Computed values

r2SCAN meta-GGA predicts that Ta2SiC (Immm) has a lowest optical phonon frequency at Γ (imaginary shown as negative) of 81.75 cm⁻¹.